DFT results

MgIrAgIn in F-43m by DFT-HSE06 → lowest zone-center optical phonon frequency (negative if imaginary) 92.27 cm-1
Zr<sub>3</sub>N<sub>2</sub> in No. 166, P = 4.5 GPa by DFT-r2SCAN → lowest zone-center optical phonon frequency (negative if imaginary) 101.3 cm-1
AgPt<sub>7</sub> in No. 225 by WC (remark: doubtful) → density of states within about 0.2 eV of the Fermi energy 1.347 states/eV per atom
CaAlNi4 in F-43m by PBEsol+DMFT → theoretical energy gap 0.00 eV
3R-CuLaO<sub>2</sub>, (0001) plane strained biaxially by -1.2% by SCAN+rVV10 → theoretical E<sub>g</sub>^dir 2.885 eV
WVHf<sub>2</sub> in No. 225, at the lattice parameters of Nb<sub>2</sub>VW by r2SCAN+D3(BJ) → theoretical energy gap 0.00 eV
Ni<sub>2</sub>CaBaSi<sub>2</sub> in No. 99 by rSCAN → density of states within about 0.4 eV of the Fermi energy 0.675 states/eV per atom
PtPdW in No. 63 by DFT-HSE06 → cell volume per atom 14.8 Å³ per atom
SnIrHfLi in No. 216 by PET-OMat-S (machine-learned potential) → formation energy from the elements -0.75 eV per atom
CdHgMgS<sub>3</sub> in No. 44 by DFT (LDA) (remark: doubtful) → one-third of the trace of the high-frequency dielectric tensor 6.803, direction-averaged n(0) 2.608
C<sub>4</sub>Ge<sub>3</sub>Si<sub>3</sub> in No. 44 by DFT-PBEsol → cell volume per atom 13.6 Å³ per atom
Sc<sub>2</sub>O in No. 70 by HSE12 → cell volume per atom 15.4 Å³ per atom